Sn2YLa in No. 38 was studied in PBEsol+SOC (remark: doubtful: it includes the strain energy of another functional's geometry), where its ΔHf equals -0.81 eV/atom.